Measurements on KCN (Fm-3m) find a formation enthalpy of -113 kJ/mol (298 K). We ran PBEsol on KCN (R3m, rhombohedral) and found that its heat of formation is -0.19 eV per atom.
We ran TM on PtPdOCl$_{2}$ (C2/c, monoclinic) (remark: doubtful: it includes the strain energy of another functional's geometry) and found that its heat of formation is -0.39 eV per atom.